PET-OMAD-S (machine-learned potential) run on Al2ScInN4 (Cm, no. 8) finished: G_Hill = 65.76 GPa, E_VRH = 173.3 GPa, Voigt-Reuss-Hill Poisson ratio ν_VRH = 0.318, polycrystalline longitudinal sound velocity = 7.446 km s⁻¹, S-wave velocity of the polycrystalline material = 3.846 km s⁻¹, elastic Debye temperature θ_D = 551.0 K